{"compound": "Mo5Al2C2N", "space_group": "R-3m", "system": "at 15 GPa", "method": "DFT (LDA)", "density of states within about 0.2 eV of the Fermi level [states/eV per atom]": 0.887}
{"compound": "Zr₅NbC₅", "space_group": "C2/m, monoclinic", "system": "[001] axis strained uniaxially by +0.75%", "method": "r²SCAN+D3(BJ)-ATM", "density of states within about 0.4 eV of the Fermi level [states/eV per atom]": 0.313, "energy relative to the unstrained cell [meV/atom]": 0.873, "uniaxial stress, positive in tension [GPa]": 2.696}
{"compound": "TaNi4", "space_group": "R-3m", "method": "r²SCAN+rVV10", "net moment [μB/atom]": 0.5}
{"compound": "Zn₄SSe₃", "space_group": "P3m1, trigonal", "method": "DFT-PBEsol", "energy of formation [eV/atom]": -0.7}
{"compound": "Nb₄TiC₄", "space_group": "I4/m, tetragonal", "method": "DFT-PBEsol", "energy of formation [eV/atom]": -0.7}
{"compound": "SrTaH₇", "space_group": "P2₁/m, monoclinic", "method": "r²SCAN0", "calculated smallest direct gap [eV]": 3.608}
{"compound": "coesite (SiO₂)", "space_group": "C2/c, monoclinic", "system": "(010) plane strained biaxially by +1.6%", "method": "N12", "calculated band gap [eV]": 5.9, "observed": "unstrained SiO2 (phase not stated): band gap 9.0 eV (300 K)"}
{"compound": "Fe2CoGe", "space_group": "F-43m", "system": "+2% biaxial strain in the (110) plane", "method": "DFT (LDA)", "calculated band gap [eV]": 0.0}
{"compound": "Ca₂Hg₃Cu₂", "space_group": "C2/m, monoclinic", "method": "r²SCAN-L", "density of states within about 0.2 eV of the Fermi level [states/eV per atom]": 0.455}
{"compound": "Rh₈Cu", "space_group": "I4/mmm, tetragonal", "system": "at a pressure of 12 GPa", "method": "DFT (LDA)", "density of states within about 0.2 eV of the Fermi level [states/eV per atom]": 1.590}
{"compound": "Ga₂AlP₃", "space_group": "Cm, monoclinic", "system": "(010) plane strained biaxially by -1%", "method": "mBJ", "calculated smallest direct gap [eV]": 2.309}
{"compound": "PdCo₃", "space_group": "P6̄m2, hexagonal", "method": "DFT (LDA)", "net moment [μB/atom]": 1.3}